- reaction Ir(acac)(CO)2(g) + 3 HCOOH(g) → Ir(s) + 10 CO(g) + 13/2 H2(g), acac: acetylacetonate: RPBE//rev-vdW-DF2 (remark: this method missed its lab check, putting depositions too far uphill) electronic contribution to the reaction energy 10.40 eV, Δ_rG at 200 °C, p_i = 1 bar for every gas 0.20 eV, Δ_rG at 300 °C, p_i = 1 bar for every gas -1.54 eV, Δ_rG at 400 °C, p_i = 1 bar for every gas -3.28 eV
- reaction Mo(PhEt)2(g) + 2 chd(g) → Mo(s) + 2 cyclo[C(CHCH2)CHCHCHCHCH](g) + 2 cyclo[CH2CH2CH2CH2CHCH](g), PhEt: ethylbenzene, chd: 1,3-cyclohexadiene: optB88-vdW//rev-vdW-DF2 (remark: this method missed its lab check, putting depositions too far uphill) electronic contribution to the reaction energy -1.28 eV, Δ_rG at 200 °C, p_i = 1 bar for every gas -2.19 eV, Δ_rG at 300 °C, p_i = 1 bar for every gas -2.38 eV, Δ_rG at 400 °C, p_i = 1 bar for every gas -2.57 eV
- reaction RuH2(PF3)4(g) + 4 N2O(g) → Ru(s) + 4 POF3(g) + H2(g) + 4 N2(g): RPBE//rev-vdW-DF2 (remark: this method missed its lab check, putting depositions too far uphill) electronic contribution to the reaction energy -10.20 eV, Δ_rG at 200 °C, p_i = 1 bar for every gas -13.03 eV, Δ_rG at 300 °C, p_i = 1 bar for every gas -13.56 eV, Δ_rG at 400 °C, p_i = 1 bar for every gas -14.09 eV
- the reaction RhH(PF3)4(g) + 1/4 CH3CH2OH(g) → Rh(s) + 4 PF3(g) + 1/2 CH4(g) + 1/4 H2O(g): rev-vdW-DF2 (remark: this method missed its lab check, putting depositions too far uphill) electronic contribution to the reaction energy 1.47 eV, Δ_rG at 200 °C, p_i = 1 bar for every gas -1.31 eV, Δ_rG at 300 °C, p_i = 1 bar for every gas -1.84 eV, Δ_rG at 400 °C, p_i = 1 bar for every gas -2.37 eV